Ag2Ga2GeO6 in C2/m, No. 12 was studied in r²SCAN+SOC, where its intrinsic thermopower along the most conductive direction at 900 K equals -713 uV/K, its Seebeck coefficient α without doping (second most conductive axis, T = 900 K) equals -446 uV/K and its 900 K undoped thermopower along the axis of third-highest σ equals -414 uV/K. La4SbTe2Se in P2/m, No. 10 was studied in r²SCAN+rVV10, where its DOS at EF with SOC equals 0.50 per eV per atom. Within DFT (r2SCAN), Cu3Nb2O8 in P-1, No. 2 (temperature: 300 K) is found to have a v_median of heat carriers along the axis of smallest κ of 1.4 km s⁻¹ and a median relaxation time of heat-carrying phonons along the lowest-κ direction of 4.8 ps. Sr2PbF6 in Immm, No. 71 (temperature: 300 K) was studied in DFT (r2SCAN), where its heat-carrier mean free path (median) equals 27 nm, its median vg (heat carriers) equals 2.2 km s⁻¹ and its median relaxation time of heat-carrying phonons equals 10 ps. Within r²SCAN+U, monoclinic FeNbO4 in P2/c is found to have a Fe rms displacement from equilibrium along a, ⟨u_a²⟩^(1/2), at 298 K of 0.066 angstrom, a square root of the b-axis mean-square displacement of Fe at 298 K of 0.070 angstrom, a 298 K rms displacement ⟨u_c²⟩^(1/2) of iron atoms of 0.064 angstrom, a Nb rms displacement from equilibrium along a, ⟨u_a²⟩^(1/2), at 298 K of 0.062 angstrom, a square root of the b-axis mean-square displacement of Nb at 298 K of 0.061 angstrom and a 298 K rms displacement ⟨u_c²⟩^(1/2) of niobium atoms of 0.057 angstrom. NaY(SO4)2 in P21/m was studied in DFT (r2SCAN), where its ΔEf equals -2.2 eV atom⁻¹. Within DFT-PBEsol, NiCu in P4/nmm, No. 129 is found to have an a-axis resistivity at room temperature of 2.9 uOhm cm and a c-axis resistivity at room temperature of 3.2 uOhm cm. Within DFT (r2SCAN), Ag3Ga2AlSe6 in I-4, No. 82 is found to have a mean linear CTE at room temperature of 6.2 ppm/K, an average linear CTE (300–1000 K) of 6.7 ppm/K, a coefficient of thermal expansion at room temperature in the full quasiharmonic approximation of 6.5 ppm/K, an average Gruneisen parameter at room temperature of 0.67, an isochoric temperature derivative of pressure at room temperature of 1.1 MPa/K and a volumetric expansion from zero-point vibrations relative to the static lattice of 0.39 % of volume. Within r²SCAN+rVV10, ZnInAlTe4 in I-4 is found to have a convex hull distance ΔE_hull of 0.0 meV per atom, a cohesive energy (E_coh) of 3.10 eV atom⁻¹, a density of 5.31 g/cm³ and a formation enthalpy with spin-orbit coupling of -0.504 eV atom⁻¹. MnSeO4 (manganese(II) selenate) in Cmcm, No. 63 was studied in r²SCAN+U, where its O rms displacement from equilibrium along a, ⟨u_a²⟩^(1/2), at 298 K equals 0.105 angstrom, its square root of the b-axis mean-square displacement of O at 298 K equals 0.108 angstrom and its 298 K rms displacement ⟨u_c²⟩^(1/2) of oxygen atoms equals 0.105 angstrom. Within DFT (r2SCAN), SrMg2Pt in Cmcm is found to have a percent change in lattice parameter a per 1% change in volume of 0.22, a percent change in lattice parameter b per 1% change in volume of 0.51 and a percent expansion of the c axis for 1% volume expansion of 0.27. Within HSE06+SOC, ordered Bi2Te0.5S2.5 in C2/m, No. 12 is found to have a σ/τ (undoped, 300 K) of 0.0054 ×10¹⁸ per Ω m s, a σ/τ (undoped, 600 K) of 0.45 ×10¹⁸ per Ω m s and a σ/τ (undoped, 900 K) of 2.4 ×10¹⁸ per Ω m s. Electrons as charge carriers in Sn(SeO3)2 (stannic selenite) in P21/c, No. 14 was studied in r²SCAN+SOC, where its thermoelectric power at room temperature and a carrier density of 1e+18 cm⁻³ equals -563 uV/K, its thermoelectric power at room temperature and a carrier density of 1e+19 cm⁻³ equals -366 uV/K, its thermoelectric power at room temperature and a carrier density of 1e+20 cm⁻³ equals -181 uV/K and its thermoelectric power at room temperature and a carrier density of 1e+21 cm⁻³ equals -51 uV/K. Within r²SCAN+SOC, Ag3PSe4 in I-42m, No. 121 (remark: The undoped crystal's own electrons and holes change the coefficient by 10 μV/K or more up to 10¹⁸ per cm³ at 600 K and up to 10¹⁹ at 900 K, and the second set's often at heavier doping and lower temperature too. Those values, of which some even have their sign reversed, hang on the gap, and on giving electrons and holes the same relaxation time. r2SCAN usually makes a gap too narrow. HSE06 gives these bands a gap of 1.29 eV) is found to have an undoped a-axis Seebeck coefficient at 600 K of -328 uV/K, an undoped a-axis Seebeck coefficient at 900 K of -214 uV/K, a Sc (undoped, 600 K) of -423 uV/K and a Sc (undoped, 900 K) of -269 uV/K. Within r²SCAN+U, BaCoOsO6 in P312, No. 149 (temperature: 600 K) is found to have a phononic part of the thermal conductivity for heat flow along the crystallographic a axis of 3.2 W m-1 K-1, a κL,b of 3.2 W m-1 K-1 and a c-axis phonon thermal conductivity kph of 1.6 W m-1 K-1. Within DFT (r2SCAN), SrPdO3 in Cmcm is found to have a constant-volume specific heat capacity at 298 K of 0.403 J/(g K).